DFT results

DFT (PBEsol) gives the (110) surface of Fe4GaAl5 (space group P4/mmm) (6.2 Å film) a net spin moment of 0.54 μB/atom.
HSE12 gives the (112̄0) surface plane of MgNi₄P₂ (space group R3̄m) (9.4-Å-thick slab) (remark: doubtful: it includes the strain energy of another functional's geometry) a surface energy of 1.48 J m-2.